DFT results

Crystal; Theory; Remark; Energy change on segregation from the lowest-energy site in bulk Ru (negative if energetically favourable) [eV]
Zn diffusing along the (10-11)[1-210] STGB of hcp Ru; DFT-PBEsol; the same calculation in r2SCAN missed its lab check; -0.57